DFT results

1. hexagonal Laves phase WBe$_{2}$: DFT (r2SCAN) bare plasma frequency ω$_{pl}$ 3.35 eV, Fermi velocity v$_{F}$ (rms) 3.54 ×10⁵ m/s, resistivity–mean free path product (ρλ) 17.9 ×10⁻¹⁶ Ω m², lowest plasma frequency ω$_{p}$ 3.03 eV, maximum plasma frequency 3.91 eV, product of bulk resistivity and mean free path (ρ$_{0λ}$) along the optimal axis 13.2 ×10⁻¹⁶ Ω m²
2. orthorhombic Bi1 Co1 La4 Sn1 (space group Cmcm): DFT (r2SCAN) bare plasma frequency ω$_{pl}$ 2.27 eV, Fermi velocity v$_{F}$ (rms) 3.59 ×10⁵ m/s, resistivity–mean free path product (ρλ) 37.0 ×10⁻¹⁶ Ω m², lowest plasma frequency ω$_{p}$ 1.56 eV, maximum plasma frequency 2.60 eV, product of bulk resistivity and mean free path (ρ$_{0λ}$) along the optimal axis 28.7 ×10⁻¹⁶ Ω m²
3. tetragonal Bi1 Sc3 (space group I4/mmm): DFT (r2SCAN) bare plasma frequency ω$_{pl}$ 2.82 eV, Fermi velocity v$_{F}$ (rms) 3.66 ×10⁵ m/s, resistivity–mean free path product (ρλ) 24.6 ×10⁻¹⁶ Ω m², lowest plasma frequency ω$_{p}$ 2.07 eV, maximum plasma frequency 3.12 eV, product of bulk resistivity and mean free path (ρ$_{0λ}$) along the optimal axis 20.3 ×10⁻¹⁶ Ω m²
4. orthorhombic Ni2 P1 Pt1 (space group Cmcm): DFT (r2SCAN) bare plasma frequency ω$_{pl}$ 4.18 eV, Fermi velocity v$_{F}$ (rms) 4.58 ×10⁵ m/s, resistivity–mean free path product (ρλ) 13.4 ×10⁻¹⁶ Ω m², lowest plasma frequency ω$_{p}$ 3.53 eV, maximum plasma frequency 5.22 eV, product of bulk resistivity and mean free path (ρ$_{0λ}$) along the optimal axis 8.67 ×10⁻¹⁶ Ω m²
5. orthorhombic Al2 Pd5 (space group Ibam): DFT (r2SCAN) bare plasma frequency ω$_{pl}$ 4.56 eV, Fermi velocity v$_{F}$ (rms) 6.13 ×10⁵ m/s, resistivity–mean free path product (ρλ) 15.3 ×10⁻¹⁶ Ω m², lowest plasma frequency ω$_{p}$ 4.28 eV, maximum plasma frequency 4.73 eV, product of bulk resistivity and mean free path (ρ$_{0λ}$) along the optimal axis 14.2 ×10⁻¹⁶ Ω m²
6. tetragonal Cu4 Pd1 Y5 (space group P4/mmm): DFT (r2SCAN) bare plasma frequency ω$_{pl}$ 4.63 eV, Fermi velocity v$_{F}$ (rms) 5.43 ×10⁵ m/s, resistivity–mean free path product (ρλ) 12.9 ×10⁻¹⁶ Ω m², lowest plasma frequency ω$_{p}$ 3.52 eV, maximum plasma frequency 5.09 eV, product of bulk resistivity and mean free path (ρ$_{0λ}$) along the optimal axis 10.7 ×10⁻¹⁶ Ω m²
7. monoclinic Ga2 Ni8 Si1 (space group C2/m): DFT (r2SCAN) bare plasma frequency ω$_{pl}$ 4.38 eV, Fermi velocity v$_{F}$ (rms) 3.21 ×10⁵ m/s, resistivity–mean free path product (ρλ) 9.19 ×10⁻¹⁶ Ω m², lowest plasma frequency ω$_{p}$ 3.97 eV, maximum plasma frequency 4.80 eV, product of bulk resistivity and mean free path (ρ$_{0λ}$) along the optimal axis 8.05 ×10⁻¹⁶ Ω m²
8. orthorhombic Ru1 Sn2 Y3 (space group Pnma): DFT (r2SCAN) bare plasma frequency ω$_{pl}$ 1.56 eV, Fermi velocity v$_{F}$ (rms) 1.92 ×10⁵ m/s, resistivity–mean free path product (ρλ) 44.0 ×10⁻¹⁶ Ω m², lowest plasma frequency ω$_{p}$ 1.01 eV, maximum plasma frequency 2.22 eV, product of bulk resistivity and mean free path (ρ$_{0λ}$) along the optimal axis 24.4 ×10⁻¹⁶ Ω m²